compound; symmetry; system; functional; remark; result
Mg₂Al₃CrS₈; R3̄m, #166; -; Boltzmann equation in the hybrid HSE06; without scattering by spins; "ratio of maximum to minimum directional lattice thermal conductivity at 300 K from the Boltzmann transport equation with HSE06 1.17; κL along the lowest-κ direction at 300 K (HSE06, BTE) 12.08 W/(m·K); orientation-averaged phonon thermal conductivity at 300 K calculated with the HSE06 hybrid functional 12.74 W/(m·K)"
CaCo₂O₄; P2/m, #10; temperature: 300; Boltzmann equation in PET-MAD, on a structure that the potential relaxed and DFT didn't; -; "mean LTC at 300 K (phonon Boltzmann equation, machine-learned force field) 23.23 W/(m·K); κL along the highest-κL direction (BTE, MLIP, 300 K) 32.68 W/(m·K); lattice contribution to the thermal conductivity at 300 K, minimized over direction (Boltzmann equation, ML interatomic potential) 10.42 W/(m·K); highest-to-lowest directional ratio of lattice thermal conductivity κl at 300 K obtained by solving the BTE with a machine learning potential (MLP) 3.14; directionally averaged lattice thermal conductivity κL of the isotopically pure crystal at 300 K from the phonon BTE with an ML potential 23.48 W/(m·K); phonon ⟨Γ/ω⟩ at 300 K (MLIP, BTE) 0.86 %"
ZnNiO₂; P4/mmm, #123; temperature: 300, grain: 20; Boltzmann equation in r2SCAN+U; without scattering by spins; "Tr(κph)/3 at 300 K from the phonon Boltzmann equation at the r2SCAN+U level 19.80 W/(m·K); lattice thermal conductivity along the least conductive direction at 300 K (BTE, r2SCAN+U) 18.64 W/(m·K); κL,max/κL,min at 300 K from the r²SCAN+U phonon BTE 1.09; κl,avg at T = 300 K and grain size d = 20 nm from r²SCAN+U 5.9 W/(m·K)"
BaNbO₃; P23, #195; -; r²SCAN; -; "ωp,mid/ωp,max (principal values) 1; integrated solar absorptance A_sol of an optically flat surface 78 %; luminous transmittance in daylight (10 nm film) 86 %; plasmonic FOM (−Re ε/Im ε) at 633 nm 0.00; 633 nm reflectivity 12 %; polarization-dependent reflectance difference (633 nm) 0 points"
Ge₁₃Te₁₀S₃; R3, #146; temperature: 300, bands: hse06, carriers: holes, doping: 19; phonons at Γ and the response to a field (r2SCAN+rVV10); -; "static dielectric constant used in AMSET 65.0; ħω_po 20 meV"
Gd₆WO₁₂; R3̄, #148; (0001) surface; r²SCAN; -; E_surf 0.8 J m⁻²
K₂MgSiTe₄; I4̄2m, #121; -; an optimally tuned hybrid (PBE-based, with a spin-orbit correction); -; min. direct gap minus Eg (optimally tuned hybrid DFT) 0.13 eV
HoNiZnSi₂; I4̄m2, #119; -; r²SCAN; -; "ρph(300 K) along the best-conducting direction (r2SCAN) 11.09 uOhm cm; ρ_max/ρ_min over crystal directions in r2SCAN 1.25; phonon-limited resistivity at 77 K from the Ziman formula (r2SCAN) 1.70 uOhm cm; r2SCAN phonon-limited TCR at 300 K 0.380 % per K; τ_Drude (300 K, r2SCAN) 22.1 fs; Drude plasma frequency calculated with r2SCAN 4.32 eV"
In5Sn2Bi5; C2/m; -; r2SCAN+rVV10; -; "rigidity modulus 6 GPa; tensile modulus 18 GPa"
As3Se2; R-3m; -; isotropic Eliashberg theory in r2SCAN; relaxed again to a c axis 11% longer than its try's; superconducting transition temperature from isotropic Eliashberg theory 0.7 K
β-cristobalite SiO₂; I4̄2d, #122; -; r²SCAN; -; "dh 0.0 pC/N; max. piezoelectric shear coefficient d_shear 6.4 pC/N; maximum thickness-shear electromechanical coupling coefficient k² 2.0 %"
half-Heusler HfIrSb; F-43m; -; r²SCAN; -; cell volume per atom 21 A^3/atom
CoMoN3; R-3; -; r2SCAN+rVV10; -; heat of formation 0.0 eV/atom
Cs₃AuBr; Ama2, #40; -; rev-vdW-DF2; -; magnetization M 0.0 μB/atom
Rb₂PtSe₂; Immm, #71; -; r2SCAN+rVV10; -; calculated band gap 1.2 eV
AgAuGaAlTe4; I-4; temperature: 600, bands: hse06, carriers: holes, doping: 19; strained cells' levels (r2SCAN, without spin-orbit coupling); -; DP constant for holes 2.1 eV
Pt7Te6; R-3m; -; r2SCAN+D4; -; magnetization M 0.0 μB/atom
NaMoO₂; R3̄m, #166; -; r2SCAN+U; -; "density 5.35 g/cm³; ΔE vs. competing phases -82 meV per atom"
RbLi₂I₂Br; Pnma, #62; -; r2SCAN+rVV10; -; "rigidity modulus 5 GPa; tensile modulus 14 GPa"
CaTi₃N₄; P6₃/mmc, #194; -; r2SCAN, for the best-conducting or the mean polarisation; -; interband onset energy (interband ε₂ = 1, best-conducting or average polarisation) 0.42 eV
Fe2MoO6; Pbcn; -; r2SCAN+U; -; "rigidity modulus 58 GPa; tensile modulus 159 GPa"
CuS2; Pa-3; -; r2SCAN, with independent particles; -; "extinction coefficient k of the film at 193 nm 1.26; index of refraction of the film at 193 nm 2.61"
WRe; P4/nmm, #129; -; PBEsol; -; cell volume per atom 15 A^3/atom
Ni₂ScIn₂SnO₈; C2/m, #12; double counting: following, bands: r2scan, kelvin: 600, wavelength: 5000; r2SCAN+DMFT at 600 K with no U on the anions, paramagnetic; -; lowest DMFT plasmon energy Ep (most conductive polarization or polarization average) 1.26 eV
NaLi₂Sn; Fm3̄m, #225; -; r2SCAN, from the optical spectrum; -; Drude plasma energy ħω_p 4.97 eV
MgAl₂HfN₄; Pc, #7; -; r2SCAN, for one domain at 0 K; -; absolute c-axis piezoelectric strain coefficient d33 16.3 pC/N
BaAl₂Si₂; I4/mmm, #139; -; PBEsol; -; bulk modulus B0 49 GPa
PtIr₂TeSe₅; Pnma, #62; -; HSE06; -; calculated minimum direct band gap 1.05 eV
Cs2RbBiTe3; P213; -; r2SCAN+rVV10; -; cell volume per atom 47 A^3/atom
NaLa₃In₂Se₈; I4̄2d, #122; -; r²SCAN; -; magnetization M 0.0 μB/atom
BeI₂; Ibam, #72; -; an optimally tuned hybrid (PBE-based); -; "tuned fraction of short-range exact exchange 45.3 %; spatial spread of the Wannier orbital on which the hybrid functional is tuned 2.31 Å²"
ThMg₄As₄; R3̄m, #166; -; r2SCAN+rVV10; -; heat of formation -0.9 eV/atom